Calculated properties

crystal, space group, functional, bulk modulus [GPa]
SrYAl3O7, Cmm2, DFT (r2SCAN), 119
La₄Si₂O₇S₃, "I4₁/amd, no. 141", DFT (r2SCAN), 113